Computed values

Hf3TiNbN5 [R3m, rhombohedral], neutral Vac_Hf (site 1 of 3), 40-site supercell by r2SCAN meta-GGA => DOS near EF (about ±0.4 eV) 0.312 states/eV per atom
KAg2SbSe4(100) surface [I-42m, tetragonal], film 7.0 angstroms in thickness by HSE06 hybrid DFT => EA 3.7 eV
Ir2As2TeSe [P21] by DFT (PBEsol) => bulk modulus B 165 GPa
MgCd6Te7 [Imm2] by HSE06 hybrid DFT => calculated widest band gap in the vicinity of the Fermi level 1.714 eV, calculated occupied-unoccupied gap 1.714 eV
SrSc2Te4 [P2_1/m, monoclinic] by r2SCAN meta-GGA => calculated widest band gap in the vicinity of the Fermi level 0.416 eV, calculated occupied-unoccupied gap 0.416 eV
PoSe3(001) surface [Im-3m, cubic], film 17.6 angstroms in thickness by r²SCAN+SOC (remark: doubtful) => work function Φ 5.2 eV
Y6GeTe3Se2 [C2/m], (010) surface, 18.6 Å film by r²SCAN+SOC => work function Φ 2.7 eV
Rb3Lu2ScPo6 [C2/m, monoclinic] by DFT (PBEsol) (remark: doubtful: it relaxed to a cell whose proportions differ from the given one's by over 8%) => polycrystalline longitudinal elastic wave velocity vl 2.620 km s⁻¹, transverse elastic wave velocity in the polycrystal 1.505 km s⁻¹, θD^el 149.6 K
LiLuNiGe [F-43m] by PET-OMat-S (machine-learned potential) => E_f -0.6 eV per atom
Zr6Al2P(10-10) surface [P-62m, hexagonal], film 13.0 angstroms in thickness by r2SCAN meta-GGA => DOS near EF (about ±0.2 eV) 0.910 states/eV per atom
TiCl2 [Cm, monoclinic] by r²SCAN+D3(BJ) (remark: doubtful) => reciprocal of the direction-averaged inverse hole effective mass 0.893 m₀
Co2Pd2Ni3 [Imm2, orthorhombic] by PET-OMat-S (machine-learned potential) => E_f 0.0 eV per atom
Fe2Co5Ge [Pbam], Al substituting for Ge, 1 in 4 by r2SCAN meta-GGA => substitution energy -0.7 eV
Bi4Al3GaO12 [P2, monoclinic] by SevenNet-0 (machine-learned potential) => transverse elastic wave velocity in the polycrystal 2.344 km s⁻¹, θD^el 323.1 K
In5GaP2Sb4 [Cm, monoclinic], neutral Vac_In (site 3 of 5), vs. pure elements, 24 atoms/cell by DFT (PBEsol) (remark: doubtful: it relaxed to a cell whose proportions differ from the given one's by over 8%) => E_form 2.3 eV
Ag3TaSSe3 [R3m] by DFT (PBEsol) => volume per atom 28 Å3/atom
Ti2Te3(100) surface [C2/m, monoclinic], film 12.0 angstroms in thickness by DFT (PBEsol) => specific surface energy 0.2 J/m^2
Ti5Ru6Zn [Immm, orthorhombic], neutral Vac_Ru (next to 6 Ru, 6 Ti and 2 Zn), vs. pure elements, 24 atoms/cell by HSE06 hybrid DFT (remark: doubtful: it includes the strain energy of another functional's geometry) => E_form 2.9 eV
NbW3S7Se [Cm, monoclinic], Sb_S (site 4 of 7), 1 in every 14 substituted by GFN1-xTB (tight binding) => DOS near EF (about ±0.4 eV) 0.255 states/eV per atom
Mn2IrN [P-6m2, hexagonal] by MACE-MPA-0 (machine-learned potential) => elastic constant C44 139.8 GPa, Voigt-Reuss-Hill Poisson ratio ν_VRH 0.256, polycrystalline longitudinal elastic wave velocity vl 6.238 km s⁻¹, transverse elastic wave velocity in the polycrystal 3.574 km s⁻¹, θD^el 538.8 K
Nb5Mo4Fe(110) surface [P4/mmm, tetragonal], film 9.0 angstroms in thickness by r2SCAN meta-GGA => total magnetic moment per atom 0.2 μB per atom
monoclinic AlNbO4(110) surface, film 7.2 angstroms in thickness by DFT (PBEsol) => EA 3.4 eV
RbSn2Cl5 [Fmmm], Sb substituting for Sn, 1 in 8 by DFT (PBEsol) (remark: doubtful: two programs disagree under PBEsol) => calculated widest band gap in the vicinity of the Fermi level 1.800 eV, calculated occupied-unoccupied gap 0.334 eV
Ta3W4Mo2 [P-3m1, trigonal], neutral Vac_Mo, vs. pure elements, 36 atoms/cell by DFT (PBEsol) => E_form 5.2 eV